First-principles data

loss of one F atom from adsorbed CF3 to the W(110) surface, leaving CF2* and F* / r2SCAN+rVV10//rev-vdW-DF2 (remark: not checked against measurements) / energy change of the surface reaction, each species adsorbed on its own -1.04 eV
H elimination from cyclo[CH2CH2CH2CH2CH2CH2CH2CH2]* to give cyclo[CH2CH2CH2CH2CH2CH2CH2CH]* + H* on the Si-terminated (011) face of IrSi (b < a < c) / RPBE//rev-vdW-DF2 (remark: not checked against measurements) / energy change of the surface reaction, each species adsorbed on its own -0.20 eV
loss of one H atom from adsorbed CHNH to the Mo(321) surface, leaving HCN* and H* / optB88-vdW//rev-vdW-DF2 (remark: not checked against measurements) / energy change of the surface reaction, each species adsorbed on its own -0.79 eV
Si(001)-(2×1), otherwise clean, 1 subsurface As atom under the site, reaction H* + H* → H2(g) (recombinative desorption) at the two atoms of one dimer (Si-H and Si-H), A = 2.36 nm² per surface cell / HSE06-D3(BJ)//r2SCAN+rVV10 (remark: not checked against measurements; its electronic state is in doubt) / reaction energy with products at infinite separation 2.13 eV / ΔE(ads. products), pre-desorption reaction energy 2.04 eV / desorption energy of the volatile product 0.10 eV
elementary step *C6H6 → *cyclo[CCHCHCHCHCH] + *H on the Ru(10-15) facet / r2SCAN+rVV10//rev-vdW-DF2 (remark: not checked against measurements) / energy change of the surface reaction, each species adsorbed on its own -0.39 eV
amorphous Al2O3 with 7.2 OH per nm², reaction O-H* + Mo(MeCp)(CO)2(NO) → O-Mo(CO)2(NO)* + MeCpH (Mo(MeCp)(CO)2(NO) = dicarbonyl(methylcyclopentadienyl)(nitrosyl)molybdenum) at a full inhibitor layer of (dimethylamino)trimethylsilane (bound by SiMe3(NMe2) + H* → SiC3H9* + C2H7N; 2.7 per nm²), 1.11 nm² cell / optB88-vdW//r2SCAN+rVV10 (remark: not checked against measurements; one patch of a glass that a learned potential made; the slab has a lower form) / reaction energy to the adsorbed products, relative to the separated reactants 1.45 eV / energy of the separated products relative to the separated reactants 0.94 eV
reaction Ti(CH3CH(CH3)O)2* + H* → Ti(CH3CH(CH3)O)* + CH3CH(CH3)OH* on Si-terminated C49-TiSi2(021) (axes a < c < b) / rev-vdW-DF2 (remark: this method puts whole depositions too far uphill; the surface itself rearranges) / energy change of the surface reaction, each species adsorbed on its own 1.23 eV
Nb(110) with 0.8 F per nm² on its terrace, etch step *NbF4 + *F → NbF5(g) (the Nb is an adatom, and takes F from the terrace), 1.23 nm² cell / rev-vdW-DF2//r2SCAN+rVV10 (remark: not checked against measurements; its electronic state is in doubt) / reaction energy, final state the adsorbed product in its most stable form found 1.01 eV
otherwise adsorbate-free GaN(10-10) surface, reaction H* + H* → H2(g) (recombinative desorption) at two bonded surface atoms (Al-H and N-H), A = 1.32 nm² per surface cell / ωB97M-V//r2SCAN+rVV10 (remark: not checked against measurements) / reaction energy with products at infinite separation 1.79 eV / ΔE(ads. products), pre-desorption reaction energy 1.53 eV / desorption energy of the volatile product 0.26 eV
scission of surface-bound Al(CH3)F2 into surface-bound AlF2 and CH3 on the Al/Ir termination of IrAl(110) / RPBE//rev-vdW-DF2 (remark: this method puts whole depositions too far uphill) / energy change of the surface reaction, each species adsorbed on its own -0.04 eV
(111) face of silicon capped with bromine atoms, reaction H(g) + Br* → HBr(g) (abstraction by a radical) at a surface Si atom, A = 1.15 nm² per surface cell / HSE06-D3(BJ)//r2SCAN+rVV10 with a ωB97M-V cluster correction (remark: not checked against measurements) / overall reaction energy, from separated reactants to separated products -0.31 eV / reaction energy ΔE, separated reactants → adsorbed products (before desorption) -0.63 eV / desorption energy of the volatile product 0.32 eV
hydroxylated m-ZrO2(-111) with 4.5 bridging OH/nm², reaction O-H* + Ru(EtCp)2 → O-Ru(EtCp)* + EtCpH (Ru(EtCp)2 = bis(ethylcyclopentadienyl)ruthenium) at a full inhibitor layer of aniline (bound by aniline + OH* → C6H6N* + H2O; 2.3 per nm²), A = 1.33 nm² per cell / ωB97M-V//r2SCAN+rVV10 (remark: not checked against measurements) / energy of the separated products relative to the separated reactants 1.53 eV
AlN(0001) with 3/4 ML NH2 and 1/4 ML NH3 on the top-layer Al atoms, reaction N-H* + Ru(dmbd)(CO)3 → N-Ru(CO)3(dmbd·H)* (Ru(dmbd)(CO)3 = tricarbonyl(2,3-dimethylbutadiene)ruthenium), A = 1.00 nm² per cell / optB88-vdW//r2SCAN+rVV10 (remark: not checked against measurements; includes a surface proton's move; the polar slab has an unscreened field) / reaction energy to the adsorbed products, relative to the separated reactants 1.59 eV
hydrogen transfer from adsorbed Ta(NH3)Cl5 to the N-terminated ε-TaN(10-11) surface to form adsorbed Ta(NH2)Cl5 / RPBE//rev-vdW-DF2 (remark: this method puts whole depositions too far uphill) / energy change of the surface reaction, each species adsorbed on its own 0.09 eV
Br atom transfer from adsorbed SiHBr3 to the Si-terminated Mo3Si(110) surface, leaving SiHBr2* / rev-vdW-DF2 (remark: not checked against measurements) / energy change of the surface reaction, each species adsorbed on its own -1.38 eV
H atom transfer from adsorbed AlH3I to the Al-terminated Al3Ti(110) surface, leaving AlH2I* / r2SCAN+rVV10//rev-vdW-DF2 (remark: this method puts whole depositions too far uphill) / energy change of the surface reaction, each species adsorbed on its own -0.11 eV
elementary step cyclo[CCCH2CHCCHCHCH2]* + O* -> cyclo[CCCH2CHCCCHCH2]* + OH* on the Rh(211) surface / optB88-vdW//rev-vdW-DF2 (remark: not checked against measurements) / energy change of the surface reaction, each species adsorbed on its own -0.43 eV
the reaction NbCl* → Nb* + Cl* on Si-terminated NbSi2(10-12) / r2SCAN+rVV10//rev-vdW-DF2 (remark: this method puts whole depositions too far uphill; the surface itself rearranges) / energy change of the surface reaction, each species adsorbed on its own 0.58 eV
the reaction TaH3Cp2* → TaH3(Cp)* + (Cp)* on Si-terminated TaSi2(10-12) / r2SCAN+rVV10//rev-vdW-DF2 (remark: this method puts whole depositions too far uphill; the surface itself rearranges) / energy change of the surface reaction, each species adsorbed on its own -1.23 eV
CH3C(CH)OH* → CH3C(CH)O* + H* on Ni/Si-terminated NiSi(111) / RPBE//rev-vdW-DF2 (remark: not checked against measurements) / energy change of the surface reaction, each species adsorbed on its own -1.28 eV
non-crystalline SiO2 with 4.1 surface OH groups per square nanometer, reaction O-H* + MoOF4 → O-MoOF3* + HF at a full inhibitor layer of (dimethylamino)trimethylsilane (bound by SiMe3(NMe2) + H* → SiC3H9* + C2H7N; 2.8 per nm²), A = 1.45 nm² per cell / HSE06-D3(BJ)//r2SCAN+rVV10 (remark: not checked against measurements; one patch of a glass that a learned potential made; the slab has a lower form) / reaction energy to the adsorbed products, relative to the separated reactants 0.17 eV / energy of the separated products relative to the separated reactants 0.17 eV
*IrF6 + *H → *IrF5 + *HF on Ir(211) / RPBE//rev-vdW-DF2 (remark: this method puts whole depositions too far uphill) / energy change of the surface reaction, each species adsorbed on its own -0.37 eV
NiAl(110) with a terrace Br coverage of 1.1 nm⁻², etch step *AlBr + *Br → AlBr2(g) (the Al is an adatom, and takes Br from the terrace), surface area of 0.92 nm² per cell / rev-vdW-DF2//r2SCAN+rVV10 (remark: not checked against measurements; the open-shell product is less sure) / ΔE_rxn (to separated products) 2.74 eV / energy to desorb the gaseous product 2.95 eV
reaction Ti(CH3CH(CH3)O)(NH3)* → Ti(CH3CH(CH3)O)(NH2)* + H* on N/Ti-terminated TiN(100) / r2SCAN+rVV10//rev-vdW-DF2 (remark: this method puts whole depositions too far uphill) / energy change of the surface reaction, each species adsorbed on its own -1.14 eV